DFT results

Task: estimate the r2SCAN+rVV10 result for the Mn5GeSi2(011) surface [Amm2].
Answer: surface energy 1.94 J/m2